First-principles data

| compound | space group | system | method | remark | result | expt. |
|---|---|---|---|---|---|---|
| bismuth dioxide | C2/c, #15 | - | r2SCAN meta-GGA | without LO-TO splitting | maximum zone-center phonon frequency (no LO-TO splitting) 656 1/cm | - |
| aluminum arsenide | - | temperature: 300 | r2SCAN meta-GGA | - | c-axis κ_lat at room temperature from first-principles Boltzmann transport (r²SCAN) 102.14 W/m-K | thermal conductivity 84 W/(m K) (bulk, approximate value) |
| Li6Sn4S5 (lithium tin sulfide) | C2/m, #12 | - | r2SCAN+rVV10 | - | cell volume per atom 23.3 Å^3/atom | - |
| Cr2SiO5 | I41/amd, #141 | temperature: 600 | Boltzmann equation in the hybrid HSE06 | without scattering by spins | directionally averaged HSE06 κL at 600 K 13.4 W/m-K; κL along the lowest-κ direction at 600 K (HSE06, BTE) 7.25 W/m-K; max-to-min anisotropy ratio of the phonon thermal conductivity at 600 K from HSE06 BTE calculations 2.27 | - |
| Li2HfV6N9 (lithium hafnium vanadium nitride) | P6322, #182 | - | r2SCAN meta-GGA | - | cell volume per atom 8.8 Å^3/atom | - |
| CoPtO3 (cobalt platinum oxide) | R-3, #148 | - | r2SCAN+U | - | ρ_calc 9.28 g/cm3 | - |
| Li3YP2 | P-3m1 | - | r2SCAN+rVV10 | - | ρ_calc 2.97 g/cm3; energy above the convex hull of competing phases -7 meV per atom; atomisation energy per atom 3.88 eV per atom | - |
| PrCr2Si2C | P4/mmm | no spin | r2SCAN meta-GGA | - | E_f -0.34 eV per atom | - |
| NaLiV2Mo2O12 | P1 | - | HSE06, on the structure from r2SCAN+rVV10 | - | optical dielectric constant ε∞ calculated with HSE06 4.91 | - |
| GaAlGeSiAs2 | Pmn21, #31 | - | r2SCAN meta-GGA | - | bulk modulus B 76 GPa | - |
| Bi8Zr3Ti5O28 | P1 | - | r2SCANh | - | cell volume per atom 13.7 Å^3/atom | - |
| Sc2ZrAs2Se | Immm, #71 | - | r2SCAN+rVV10 | - | net spin moment 0.00 μ_B/atom | - |